When La2Pt2SiGe [Pmm2] (2 + 2 superlattice) is calculated with PBE, the DOS within ~0.4 eV of E<sub>F</sub> is 0.673 states/eV per atom.